First-principles data

| Crystal | Space group | Theory | Result |
|---|---|---|---|
| Cl2 K5 Na1 O12 S4 | P4/mnc | r²SCAN | electron effective mass mn* (density of states) 4.1 m0; CB effective density of states at room temperature 2.1e+20 per cm³; energy separation between the two lowest conduction bands 0.02 eV; hole effective mass 13 m0; mh* (DOS) 19 m0; 300 K effective density of valence-band states NV 2e+21 per cm³ |
| RbIO4 | I41/a | r²SCAN | electron effective mass mn* (density of states) 0.77 m0; CB effective density of states at room temperature 1.7e+19 per cm³; energy separation between the two lowest conduction bands 1.09 eV; hole effective mass 17 m0; mh* (DOS) 26 m0; 300 K effective density of valence-band states NV 3.2e+21 per cm³ |
| Ba1 N1 O2 Ta1 | P4mm | r²SCAN | electron effective mass mn* (density of states) 0.88 m0; CB effective density of states at room temperature 2.1e+19 per cm³; energy separation between the two lowest conduction bands 1.38 eV; hole effective mass 0.98 m0; mh* (DOS) 6.0 m0; 300 K effective density of valence-band states NV 3.7e+20 per cm³ |
| Cd1 Ce2 N2 Se2 | P4_2/nmc | r²SCAN | electron effective mass mn* (density of states) 20 m0; CB effective density of states at room temperature 2.2e+21 per cm³; energy separation between the two lowest conduction bands 0.00 eV; hole effective mass 0.84 m0; mh* (DOS) 1.5 m0; 300 K effective density of valence-band states NV 4.4e+19 per cm³ |
| Bi1 Br1 Po1 | P3m1 | r²SCAN+rVV10 | electron effective mass mn* (density of states) 0.15 m0; CB effective density of states at room temperature 1.5e+18 per cm³; energy separation between the two lowest conduction bands 1.06 eV; hole effective mass 0.52 m0; mh* (DOS) 0.69 m0; 300 K effective density of valence-band states NV 1.4e+19 per cm³ |
| CaCr(PO4)2 | C2/m | r²SCAN+U | electron effective mass mn* (density of states) 1.6 m0; CB effective density of states at room temperature 4.9e+19 per cm³; energy of the next same-spin conduction band above the lowest conduction band 2.89 eV; energy distance to the bottom of the conduction band of opposite spin 2.35 eV; hole effective mass 4.8 m0; mh* (DOS) 7.1 m0 |
| Ba3V2O7 | I4/mmm | r²SCAN+U | electron effective mass mn* (density of states) 10 m0; CB effective density of states at room temperature 8.4e+20 per cm³; energy of the next same-spin conduction band above the lowest conduction band 0.00 eV; hole effective mass 2.9 m0; mh* (DOS) 4.3 m0; 300 K effective density of valence-band states NV 2.2e+20 per cm³ |
| Li4 O5 Po1 | P-1 | r²SCAN | electron effective mass mn* (density of states) 0.68 m0; CB effective density of states at room temperature 1.4e+19 per cm³; energy separation between the two lowest conduction bands 1.12 eV; hole effective mass 3.6 m0; mh* (DOS) 6.4 m0; 300 K effective density of valence-band states NV 4e+20 per cm³ |
| Cs2 O6 P2 Sr1 | R-3m | r²SCAN | electron effective mass mn* (density of states) 0.57 m0; CB effective density of states at room temperature 1.1e+19 per cm³; energy separation between the two lowest conduction bands 0.38 eV; hole effective mass 1.8 m0; mh* (DOS) 1.8 m0; 300 K effective density of valence-band states NV 6.2e+19 per cm³ |
| I1 Na1 O6 V1 | P312 | r²SCAN | electron effective mass mn* (density of states) 11 m0; CB effective density of states at room temperature 8.9e+20 per cm³; energy of the next same-spin conduction band above the lowest conduction band 0.13 eV; hole effective mass 4.9 m0; mh* (DOS) 5.0 m0; 300 K effective density of valence-band states NV 2.8e+20 per cm³ |
| Ca11 Mn2 N10 | Cm | r²SCAN | electron effective mass mn* (density of states) 2.8 m0; CB effective density of states at room temperature 1.1e+20 per cm³; energy of the next same-spin conduction band above the lowest conduction band 0.08 eV; energy distance to the bottom of the conduction band of opposite spin 0.59 eV; hole effective mass 5.2 m0; mh* (DOS) 2.8 m0 |
| Cs1 Cu1 Na2 O2 | Pnnm | r²SCAN | electron effective mass mn* (density of states) 0.75 m0; CB effective density of states at room temperature 1.6e+19 per cm³; energy separation between the two lowest conduction bands 1.20 eV; hole effective mass 12 m0; mh* (DOS) 14 m0; 300 K effective density of valence-band states NV 1.4e+21 per cm³ |
| Ag1 Ce1 K1 Se3 | P2_1/m | r²SCAN+rVV10 | electron effective mass mn* (density of states) 34 m0; CB effective density of states at room temperature 5e+21 per cm³; energy separation between the two lowest conduction bands 0.00 eV; hole effective mass 1.4 m0; mh* (DOS) 4.0 m0; 300 K effective density of valence-band states NV 2e+20 per cm³ |
| C12H14CoN4O5Se2 | P-1 | r²SCAN+rVV10 | electron effective mass mn* (density of states) 7.3 m0; CB effective density of states at room temperature 5e+20 per cm³; energy of the next same-spin conduction band above the lowest conduction band 0.00 eV; mh* (DOS) 14 m0; 300 K effective density of valence-band states NV 1.3e+21 per cm³; energy separation to the next valence band of the same spin 0.01 eV |
| Sc2UO6 | P42/mnm | r²SCAN | electron effective mass mn* (density of states) 26 m0; CB effective density of states at room temperature 3.3e+21 per cm³; energy separation between the two lowest conduction bands 0.00 eV; hole effective mass 2.1 m0; mh* (DOS) 4.5 m0; 300 K effective density of valence-band states NV 2.4e+20 per cm³ |
| Cs2 F4 O2 Pu1 | C2/m | r²SCAN | electron effective mass mn* (density of states) 22 m0; CB effective density of states at room temperature 2.6e+21 per cm³; energy of the next same-spin conduction band above the lowest conduction band 0.25 eV; energy distance to the bottom of the conduction band of opposite spin 0.36 eV; mh* (DOS) 23 m0; 300 K effective density of valence-band states NV 2.9e+21 per cm³ |
| SmMn2O5 | Pbam | r²SCAN+U | electron effective mass mn* (density of states) 5.1 m0; CB effective density of states at room temperature 2.9e+20 per cm³; energy of the next same-spin conduction band above the lowest conduction band 0.00 eV; hole effective mass 6.7 m0; mh* (DOS) 6.9 m0; 300 K effective density of valence-band states NV 4.6e+20 per cm³ |
| Cs2AsTe3 | P21/c | r²SCAN+rVV10 | electron effective mass mn* (density of states) 1.7 m0; CB effective density of states at room temperature 5.5e+19 per cm³; energy separation between the two lowest conduction bands 0.14 eV; hole effective mass 1.5 m0; mh* (DOS) 1.6 m0; 300 K effective density of valence-band states NV 5.1e+19 per cm³ |
| C5H4Br2S4 | P21/c | r²SCAN+rVV10 | electron effective mass mn* (density of states) 7.3 m0; CB effective density of states at room temperature 4.9e+20 per cm³; energy separation between the two lowest conduction bands 0.00 eV; hole effective mass 5.2 m0; mh* (DOS) 6.9 m0; 300 K effective density of valence-band states NV 4.5e+20 per cm³ |
| Na3 S8 Tb3 Zr1 | R-3m | r²SCAN | electron effective mass mn* (density of states) 0.79 m0; CB effective density of states at room temperature 1.8e+19 per cm³; energy separation between the two lowest conduction bands 0.12 eV; hole effective mass 0.99 m0; mh* (DOS) 2.4 m0; 300 K effective density of valence-band states NV 9.2e+19 per cm³ |
| C18H16N4O | C2/c | r²SCAN+rVV10 | electron effective mass mn* (density of states) 11 m0; CB effective density of states at room temperature 9.7e+20 per cm³; energy separation between the two lowest conduction bands 0.00 eV; hole effective mass 3.6 m0; mh* (DOS) 8.6 m0; 300 K effective density of valence-band states NV 6.4e+20 per cm³ |
| Mn1 O1 S4 Zn4 | Cm | r²SCAN | electron effective mass mn* (density of states) 0.26 m0; CB effective density of states at room temperature 3.4e+18 per cm³; energy of the next same-spin conduction band above the lowest conduction band 1.14 eV; hole effective mass 2.4 m0; mh* (DOS) 5.6 m0; 300 K effective density of valence-band states NV 3.3e+20 per cm³ |
| Ba1 Eu2 I6 | P-31m | r²SCAN+rVV10 | electron effective mass mn* (density of states) 0.97 m0; CB effective density of states at room temperature 2.4e+19 per cm³; energy of the next same-spin conduction band above the lowest conduction band 0.17 eV; energy distance to the bottom of the conduction band of opposite spin 0.33 eV; mh* (DOS) 27 m0; 300 K effective density of valence-band states NV 3.4e+21 per cm³ |
| Cu3Co3Te2O16 | P1 | r²SCAN+U | electron effective mass mn* (density of states) 3.8 m0; CB effective density of states at room temperature 1.9e+20 per cm³; energy of the next same-spin conduction band above the lowest conduction band 0.02 eV; hole effective mass 2.5 m0; mh* (DOS) 3.4 m0; 300 K effective density of valence-band states NV 1.6e+20 per cm³ |
| C17H9Cl2NO3Pb | P-1 | r²SCAN+rVV10 | electron effective mass mn* (density of states) 6.1 m0; CB effective density of states at room temperature 3.7e+20 per cm³; energy separation between the two lowest conduction bands 0.14 eV; hole effective mass 6.5 m0; mh* (DOS) 7.4 m0; 300 K effective density of valence-band states NV 5e+20 per cm³ |
| K1 O2 Sn1 | P-1 | r²SCAN | electron effective mass mn* (density of states) 0.75 m0; CB effective density of states at room temperature 1.6e+19 per cm³; energy separation between the two lowest conduction bands 0.24 eV; hole effective mass 2.4 m0; mh* (DOS) 3.8 m0; 300 K effective density of valence-band states NV 1.9e+20 per cm³ |
| C14H14CdN2O5 | P-1 | r²SCAN+rVV10 | electron effective mass mn* (density of states) 7.3 m0; CB effective density of states at room temperature 4.9e+20 per cm³; energy separation between the two lowest conduction bands 0.01 eV; hole effective mass 9.6 m0; mh* (DOS) 9.9 m0; 300 K effective density of valence-band states NV 7.9e+20 per cm³ |
| Bi1 Np1 O6 Sr1 | P-31c | r²SCAN | electron effective mass mn* (density of states) 44 m0; CB effective density of states at room temperature 7.2e+21 per cm³; energy separation between the two lowest conduction bands 0.00 eV; hole effective mass 4.3 m0; mh* (DOS) 7.8 m0; 300 K effective density of valence-band states NV 5.4e+20 per cm³ |
| Cl6 K1 Mg1 Mo1 | P-31c | r²SCAN+U+rVV10 | electron effective mass mn* (density of states) 15 m0; CB effective density of states at room temperature 1.5e+21 per cm³; energy of the next same-spin conduction band above the lowest conduction band 0.00 eV; energy distance to the bottom of the conduction band of opposite spin 0.34 eV; hole effective mass 9.4 m0; mh* (DOS) 9.4 m0 |
| Al2SnO4 | Ama2 | r²SCAN | electron effective mass mn* (density of states) 1.7 m0; CB effective density of states at room temperature 5.5e+19 per cm³; energy separation between the two lowest conduction bands 0.85 eV; hole effective mass 2.8 m0; mh* (DOS) 5.5 m0; 300 K effective density of valence-band states NV 3.2e+20 per cm³ |
| Fr2 Mg1 Se2 | Ibam | r²SCAN+rVV10 | electron effective mass mn* (density of states) 0.23 m0; CB effective density of states at room temperature 2.8e+18 per cm³; energy separation between the two lowest conduction bands 1.59 eV; hole effective mass 1.5 m0; mh* (DOS) 1.4 m0; 300 K effective density of valence-band states NV 4.4e+19 per cm³ |
| KYBeF6 | P21/m | r²SCAN | electron effective mass mn* (density of states) 0.81 m0; CB effective density of states at room temperature 1.8e+19 per cm³; energy separation between the two lowest conduction bands 0.38 eV; hole effective mass 9.0 m0; mh* (DOS) 7.4 m0; 300 K effective density of valence-band states NV 5e+20 per cm³ |